Au3Cu2In (Cmmm), (010) surface, 6.5 Å film by r2SCAN+SOC → calculated band gap 0.00 eV
cubic LaInF6 (Fm-3m), O dopant on a F site (O_F), 1 in 24 by r2SCAN+rVV10 → net spin moment of the cell 1 μB, largest spin moment on one atom 0.897 μB